Simulation summary

compound & symmetry & method & remark & result \\
\hline
Li$_{2}$PbNiO$_{4}$ & Imma & r2SCAN+U & - & electron density of states mass 0.45 m_e; effective density of conduction states at 300 K 7.5e+18 per cm³; distance to the next conduction band of its spin 1.40 eV; hole mass 2.1 m_e; hole density of states mass 6.6 m_e; effective density of valence states at 300 K 4.2e+20 per cm³ \\
LaPd2GaSi & P4/nmm & r²SCAN & metallic, and in good metals electrons carry most of the heat & bulk over shear modulus 3.43; longitudinal sound speed 4.59 km/s; transverse sound speed 2.10 km/s; mean sound speed 2.37 km/s; Debye temperature 265 K; minimum lattice thermal conductivity 0.69 W/(m K) \\
Rh$_{2}$PtGe$_{4}$ & C2/m & r²SCAN & - & states at the Fermi level per eV per atom of its element (Rh 4d) 0.37; states at the Fermi level per eV per atom of its element (Pt 5d) 0.18; states at the Fermi level per eV per atom of its element (Ge 4s) 0.040; states at the Fermi level per eV per atom of its element (Ge 4p) 0.28 \\
LaNi$_{8}$P$_{2}$ & C2/m & r²SCAN & - & reflectance (450 nm) 52 %; reflectance (550 nm) 56 %; reflectance (633 nm) 59 %; reflectance (650 nm) 60 % \\
HfTiMoPt & F-43m & r²SCAN & - & wavelength (dip in reflectance) 550 nm; reflectance (dip in reflectance) 52 % \\
MnSbSe$_{3}$ & Pnma & r2SCAN+rVV10 & - & shear modulus 17.4 GPa; Young's modulus 45.5 GPa; Poisson ratio 0.31; density 5.76 g/cm³; hydrostatic bulk modulus 38.8 GPa; universal anisotropy index 0.56 \\
Rb$_{2}$PaUTe$_{4}$ & P2/m & r2SCAN+rVV10 & - & states at the Fermi level per eV per atom of its element (Pa 6d) 0.36; states at the Fermi level per eV per atom of its element (Pa 5f) 1.06; states at the Fermi level per eV per atom of its element (U 6d) 0.42; states at the Fermi level per eV per atom of its element (U 5f) 0.16; states at the Fermi level per eV per atom of its element (Te 5s) 0.003; states at the Fermi level per eV per atom of its element (Te 5p) 0.037 \\
Y$_{4}$NiAl & F$\bar{4}$3m & r²SCAN & - & electrons per atom (filled shells, Y 4d) 2.1; band centre from the Fermi level (filled shells, Y 4d) -1.44 eV; electrons per atom (filled shells, Ni 3d) 8.9; band centre from the Fermi level (filled shells, Ni 3d) -2.10 eV; electrons per atom (filled shells, Al 3p) 2.4; band centre from the Fermi level (filled shells, Al 3p) -2.17 eV \\
TaAl$_{2}$ & Cmcm & r²SCAN & - & electrons per atom (filled shells, Ta 5d) 4.3; band centre from the Fermi level (filled shells, Ta 5d) -2.29 eV; electrons per atom (filled shells, Al 3p) 2.2; band centre from the Fermi level (filled shells, Al 3p) -3.68 eV \\
Pd$_{2}$Cu$_{13}$ & P$\bar{1}$ & r²SCAN & - & field gradient Vzz (Pd) -1.20 ×10²¹ V/m²; field gradient's asymmetry (Pd) 0.96; quadrupole coupling size (Pd) 19.1 MHz; highest NQR line (Pd) 5.10 MHz \\
CsPbInF6 & Imma & r²SCAN & - & energy above hull 37 meV/atom; cohesive energy 4.02 eV/atom; density 5.37 g/cm³; formation energy with spin-orbit coupling -2.740 eV/atom \\
H$_6$Li$_3$MnNa & No. 166 & HSE & - & sizes of the largest moments within atomic spheres (Mn) 0.76 μB \\
Cr$_{6}$CN$_{3}$ & R3 & r²SCAN & - & electrons per atom (filled shells, Cr 3d) 4.8; band centre from the Fermi level (filled shells, Cr 3d) -2.67 eV; electrons per atom (filled shells, C 2p) 3.3; band centre from the Fermi level (filled shells, C 2p) -4.79 eV; electrons per atom (filled shells, N 2p) 4.1; band centre from the Fermi level (filled shells, N 2p) -6.21 eV \\
Sr$_{2}$CuZnO$_{2}$Se$_{2}$ & P3m1 & r²SCAN & - & quadrupole coupling size (Zn) 20.2 MHz; highest NQR line (Zn) 6.06 MHz \\
Ba$_{3}$Zn$_{11}$ & Immm & r²SCAN & - & formation energy -0.19 eV per atom \\
La6RuRhIr2 & R3 & r²SCAN & - & wavelength (dip in reflectance) 560 nm; reflectance (dip in reflectance) 48 % \\
C$_{22}$H$_{8}$F$_{8}$I$_{4}$ & P$\bar{1}$ & r2SCAN+rVV10 & - & mean Bader basin volume (C) 10.1 Å³; mean Bader basin volume (H) 6.6 Å³; mean Bader basin volume (I) 43.9 Å³; mean Bader basin volume (F) 15.4 Å³ \\
TaNbCrMn & P4mm & r²SCAN & - & reflectance (450 nm) 60 %; reflectance (550 nm) 56 %; reflectance (633 nm) 55 %; reflectance (650 nm) 55 % \\
Ni$_{6}$Ga$_{2}$H & Fm$\bar{3}$m & r²SCAN & - & field gradient Vzz (Ni) -1.12 ×10²¹ V/m²; field gradient's asymmetry (Ni) 0.00; quadrupole coupling size (Ni) 4.39 MHz; highest NQR line (Ni) 2.20 MHz; field gradient Vzz (Ga) 0.00 ×10²¹ V/m²; field gradient Vzz (H) 0.00 ×10²¹ V/m² \\
strontium indium sulfide (SrIn$_{2}$S$_{4}$) & Cmcm & r²SCAN & - & electron mass (along c) 0.19 m_e; electron mass (along a) 0.35 m_e; electron mass (along b) 1.6 m_e \\
TiNiPd$_{2}$ & P4/mmm & r²SCAN & - & reflectance (450 nm) 66 %; reflectance (550 nm) 68 %; reflectance (633 nm) 65 %; reflectance (650 nm) 65 % \\
Li$_{3}$MnZr$_{2}$Se$_{6}$ & C2/m & r²SCAN & - & field gradient Vzz (Mn) -0.58 ×10²¹ V/m²; field gradient's asymmetry (Mn) 0.31; quadrupole coupling size (Mn) 4.63 MHz; highest NQR line (Mn) 1.36 MHz; field gradient Vzz (Zr) -1.62 ×10²¹ V/m²; field gradient's asymmetry (Zr) 0.12 \\
Mg2CoIn3 & P63/mmc & r²SCAN & - & formation energy 0.10 eV per atom \\
HfMn$_{2}$Pt$_{8}$ & C2/m & r²SCAN & - & states at Fermi level with spin-orbit coupling 0.61 per eV per atom; cohesive energy with spin-orbit coupling 5.54 eV/atom \\